First-principles data

LDA run on NbHfN2 (P-3m1, #164) (remark: without LO-TO splitting) finished: top zone-centre optical mode = 677 cm^-1
PET-OMat-S (machine-learned potential) run on Cd3MgTe4 (P3m1, #156), neutral Vac_Te center (site 1 of 4), 32-atom cell, chemical potentials of the pure elements finished: formation energy E_f = 2.53 eV
PBEsol run on Al2NiRh(110) surface (P4/mmm, #123), film thickness 6.3 Å finished: theoretical band gap Eg = 0.00 eV
PBE run on Zr2CN (P4/mmm) finished: calculated density = 6.882 g/cm3, average nearest-neighbor distance = 2.323 Å, average distance from N to its 6 nearest neighbors = 2.325 Å, average distance from C to its 6 nearest neighbors = 2.325 Å
vdW-DF run on Cu2SrSb2(100) surface (P4/nmm, #129), film thickness 11.5 Å finished: electron work function = 3.86 eV
PBEsol run on TiPdSi2 (Pmn21), (010) surface, 5.7 Å film finished: electron work function = 4.63 eV
PET-OMAD-S (machine-learned potential) run on ZrTi2N3 (P-3m1) finished: ΔHf = -1.93 eV per atom
PET-OMAD-S (machine-learned potential) run on CdPb4Te5 (I4/m, #87) (remark: without LO-TO splitting) finished: top zone-centre optical mode = 108 cm^-1
AM05 run on NbTaLi2O6(11-20) surface (R-3, #148), film thickness 5.2 Å finished: electron affinity (EA) = 3.47 eV
LAK run on BiAgPCl, 2D form, with +1% equibiaxial strain applied in the sheet plane (remark: doubtful) finished: electron affinity (EA) = 3.53 eV
SCAN run on SnAgLi2 (F-43m, #216), neutral Vac_Ag center, 32-site supercell finished: D(E) averaged from about 0.4 eV below to about 0.4 eV above EF = 0.284 states/eV per atom
PBE+D3(BJ) run on In2SeS (Cm, #8), 2D form, 1L (remark: doubtful) finished: electron affinity (EA) = 4.39 eV
PBE+D3(BJ) run on Bi2InSbTe3Se3, neutral Sb-on-Bi antisite (next to 4 Se and 2 Te) in a sheet, 20-atom cell, from the pure elements (remark: doubtful: it includes the strain energy of another functional's geometry) finished: formation energy E_f = 0.33 eV
PBEsol run on InAs, neutral As_In center, 32-site supercell finished: theoretical widest band gap in the vicinity of the Fermi level = 0.286 eV, theoretical E_LUMO − E_HOMO = 0.286 eV; vs lab value: undoped InAs (F-43m): band gap = 0.35 eV (298 K)
PBEsol run on WGeSi (C2/m, #12), neutral Vac_Si center, 36-site supercell finished: D(E) averaged from about 0.4 eV below to about 0.4 eV above EF = 0.306 states/eV per atom
RPBE run on Ir2P (Fm-3m, #225), Te_P center, site fraction 1/8 finished: D(E) averaged from about 0.4 eV below to about 0.4 eV above EF = 0.303 states/eV per atom